Task: estimate the HSEsol result for 2H-tungsten diselenide [No. 194] (ε_[112̄0] = +0.5%, uniaxial).
Answer: theoretical band gap 1.43 eV
In experiments on unstrained WSe2 (P63/mmc), the band gap is 1.16 eV (single crystal, indirect, photocurrent spectroscopy).

Task: estimate the PET-OMAD-S (machine-learned potential) result for Ga₃InAs₂Sb₂ [No. 38] (under 8 GPa) (remark: without LO-TO splitting).
Answer: top optical phonon 276 cm-1

Q: What does MACE-MPA-0 (machine-learned potential) give for Ga₃Ru₄Zr [No. 123]?
A: The volume is 14.9 Å³/atom.

Task: estimate the LDA+U result for MoZnSrBaO₆ [No. 216].
Answer: static permittivity 46.0

Q: What does r²SCAN+rVV10 give for PbSnAg₂Br₆ [No. 8] (biaxially strained by +2% in the (001) plane)?
A: The theoretical smallest direct gap is 2.766 eV.

Q: What does HSE06+BSE give for BaCaF4 [I41/amd]?
A: The binding energy of the lowest direct exciton is 1.156 eV, the energy of the lowest bright exciton is 7.735 eV and the refractive index at 589 nm with excitons is 1.556.

Q: What does PET-OMat-S (machine-learned potential) give for Ta₄Ti [No. 166]?
A: The volume is 18.0 Å³/atom.

Task: estimate the MACE-MPA-0+D3(BJ) (machine-learned potential) result for Hf₃Ba₄O₁₀ [No. 139].
Answer: elastic constant C44 62.66 GPa, Poisson's ratio (Hill average) 0.268, longitudinal speed of sound in a polycrystal 5.595 km/s, transverse speed of sound in a polycrystal 3.152 km/s and elastic Debye temperature 418.3 K